Crystal, Symmetry, System, Functional, Result
PtCu4, "I4/m, tetragonal", -, DFT (PBEsol), density of states within about 0.4 eV of the Fermi energy 0.370 states/eV per atom
AgCd2AlTe4, "I-42m, tetragonal", -, PET-MAD-S 1.6+D3(BJ) (machine-learned potential), single-crystal elastic constant C44 19.54 GPa; isotropic Poisson ratio (VRH) 0.359; vL (polycrystal) 3.331 km s⁻¹; transverse sound velocity vt of the polycrystalline aggregate 1.560 km s⁻¹; Debye temperature derived from elastic moduli 164.3 K
CaSiTeO6, P-6c2, "+4.5% uniaxial strain along [0001], other dimensions held", HLE16, mean high-frequency relative permittivity 2.995; zero-frequency electronic refractive index (directional average) 1.731; Δn (ne − no) -0.181
BaSiSe3, "C2/m, monoclinic", -, hybrid DFT (HSE06), a-axis length 11.52 Å; lattice parameter b 9.406 Å; c 5.431 Å; mass per unit volume 4.553 g cm⁻³; average nearest-neighbour interatomic distance 2.463 Å; angle β between the conventional lattice vectors a and c 94.30 degrees